Computed values

r2SCAN+D4 gives aluminum telluride [No. 12] a bulk modulus B0 of 15 GPa.
DFT-PBEsol gives Dy2Ru2GaSi3 [No. 11] a bulk modulus B0 of 130 GPa.
r2SCAN+rVV10 gives K2PbSnBr2Cl4 [No. 14] a bulk modulus B0 of 19 GPa.
DFT (r2SCAN) gives Rb2ZrTi2O7 [No. 11] a bulk modulus B0 of 79 GPa.
r2SCAN+rVV10 gives Cs3Al11O18 [P-3m1] a bulk modulus B0 of 112 GPa.
DFT (r2SCAN) gives RbSc15O4 [P-6m2] a bulk modulus B0 of 69 GPa.
DFT (r2SCAN) predicts that Co3NiBe4 [No. 229] has a bulk modulus B0 of 212 GPa.
DFT (r2SCAN) gives Na4Mo3Te5 [No. 14] a bulk modulus B0 of 24 GPa.
r2SCAN+rVV10 gives CdMnTe2 [No. 115] a bulk modulus B0 of 42 GPa. Measurements on Cd0.5Mn0.5Te (alloy, zincblende, F-43m) find a bulk modulus of 40 GPa (ultrasonic).
r2SCAN+U gives Mg3Mo3O8 [P21] a bulk modulus B0 of 150 GPa.
DFT (r2SCAN) predicts that Co2Ir3 [No. 166] has a bulk modulus B0 of 301 GPa.
DFT (r2SCAN) gives KNaSr3Ir8Si8 [I4mm] a bulk modulus B0 of 67 GPa.